AbA BcB CaC AbA BcB CaC AbA BcB-stacked 8-layer MoSe2, sites lettered from the bottom, anions in capitals | r2SCAN+rVV10 | lattice constant (fixed at the lone layer's) 3.302 Å | electrostatic potential step (vacuum above minus below) -347.4 mV | out-of-plane 2D polarization (positive upward) -3.076 pC/m
a 3-layer stack of BN in Ab Ba Ab stacking, sites lettered from the bottom, anions in capitals | LDA (remark: not checked against measurements) | lattice constant (fixed at the lone layer's) 2.489 Å | electrostatic potential step (vacuum above minus below) 0.0 mV | out-of-plane 2D polarization (positive upward) 0.000 pC/m
a 4-layer stack of InSe in AbbA BccB CbbC AccA stacking, sites lettered from the bottom, anions in capitals | LDA (remark: not checked against measurements) | lattice constant (fixed at the lone layer's) 3.951 Å | electrostatic potential step (vacuum above minus below) 0.0 mV | out-of-plane 2D polarization (positive upward) 0.000 pC/m
a stack of MoS2, MoS2 and WS2 (bottom to top) in AbA BcB AbA stacking, sites lettered from the bottom, anions in capitals, strained to a common lattice | LDA (remark: not checked against measurements) | lattice constant 3.124 Å | electrostatic potential step (vacuum above minus below) 38.8 mV | out-of-plane 2D polarization (positive upward) 0.344 pC/m
5-layer stack of WS2 in AbA BcB CbC BaB AbA stacking, sites lettered from the bottom, anions in capitals | r2SCAN+rVV10 | lattice constant (fixed at the lone layer's) 3.173 Å
a 4-layer stack of WSe2 in AbA CaC BcB CbC stacking, sites lettered from the bottom, anions in capitals | rev-vdW-DF2 (remark: not checked against measurements) | lattice constant (fixed at the lone layer's) 3.299 Å | interlayer binding energy (per interface) 22.66 meV/Å² | electrostatic potential step (vacuum above minus below) 106.7 mV | out-of-plane 2D polarization (positive upward) 0.945 pC/m
5-layer stack of MoS2 in AbA BcB CaC AcA BaB stacking, sites lettered from the bottom, anions in capitals | optB86b-vdW (remark: not checked against measurements) | lattice constant (fixed at the lone layer's) 3.161 Å | interlayer binding energy (per interface) 25.26 meV/Å² | electrostatic potential step (vacuum above minus below) -59.4 mV | out-of-plane 2D polarization (positive upward) -0.526 pC/m
a 5-layer stack of GaS in AbbA BccB AbbA BccB AbbA stacking, sites lettered from the bottom, anions in capitals | r2SCAN+rVV10 | lattice constant (fixed at the lone layer's) 3.576 Å